First-principles data

Formula	Space group	Theory	Result
ZnGa₂SiS₆	P1	r2SCAN+rVV10	theoretical density 3.39 g/cm^3; ΔE vs. competing phases 22 meV per atom; cohesive energy of the solid 3.93 eV per atom
MgNiFeSnSe₄	Cmcm	r2SCAN+rVV10	theoretical density 5.51 g/cm^3; ΔE vs. competing phases 87 meV per atom; cohesive energy of the solid 3.83 eV per atom; total density of states (TDOS) at EF 0.40 per eV per atom
La₄Ti₂O₉	P2/c	r2SCAN+U	theoretical density 6.46 g/cm^3; ΔE vs. competing phases 80 meV per atom
RhBO₃	R-3c	r2SCAN+rVV10	theoretical density 6.01 g/cm^3; ΔE vs. competing phases -42 meV per atom; cohesive energy of the solid 5.91 eV per atom
AuScTe₃	P1	r2SCAN+rVV10	theoretical density 7.34 g/cm^3; ΔE vs. competing phases 64 meV per atom; cohesive energy of the solid 3.80 eV per atom; total density of states (TDOS) at EF 0.23 per eV per atom
Cu₃Mg₂F₈	P2/m	r²SCAN	theoretical density 4.13 g/cm^3; ΔE vs. competing phases 158 meV per atom; cohesive energy of the solid 4.16 eV per atom
InSi	P-1	r²SCAN	theoretical density 5.11 g/cm^3; cohesive energy of the solid 3.49 eV per atom; total density of states (TDOS) at EF 0.23 per eV per atom
LaCr₃Sn	P2₁/m	r²SCAN	theoretical density 6.52 g/cm^3; ΔE vs. competing phases 181 meV per atom; cohesive energy of the solid 3.72 eV per atom; total density of states (TDOS) at EF 0.54 per eV per atom
Ta7Si	P63/mmc	r²SCAN	theoretical density 15.30 g/cm^3; ΔE vs. competing phases 190 meV per atom; cohesive energy of the solid 7.60 eV per atom; total density of states (TDOS) at EF 1.06 per eV per atom
In₃WO₆	R-3	r²SCAN	theoretical density 5.95 g/cm^3; ΔE vs. competing phases 103 meV per atom; cohesive energy of the solid 4.99 eV per atom
Li₄CoFeS₄	P1	r²SCAN	theoretical density 2.72 g/cm^3; ΔE vs. competing phases 89 meV per atom; cohesive energy of the solid 3.79 eV per atom
Sm2Pt9Al14	I4/mmm	GGA-PBEsol	theoretical density 9.21 g/cm^3; ΔE vs. competing phases 63 meV per atom; total density of states (TDOS) at EF 0.49 per eV per atom
HfTa2Sn3	P6/mmm	r²SCAN	theoretical density 10.36 g/cm^3; ΔE vs. competing phases 128 meV per atom; cohesive energy of the solid 5.38 eV per atom; total density of states (TDOS) at EF 0.63 per eV per atom
Cs₂RhO₃	Immm	r²SCAN	theoretical density 5.35 g/cm^3; ΔE vs. competing phases 79 meV per atom; cohesive energy of the solid 3.72 eV per atom; total density of states (TDOS) at EF 0.33 per eV per atom
YZrNi₂Si₂	Pmn2₁	r²SCAN	theoretical density 6.16 g/cm^3; ΔE vs. competing phases 49 meV per atom; cohesive energy of the solid 5.58 eV per atom; total density of states (TDOS) at EF 0.39 per eV per atom
YFeSc₂O₆	Pc	r2SCAN+U	theoretical density 4.85 g/cm^3; ΔE vs. competing phases 54 meV per atom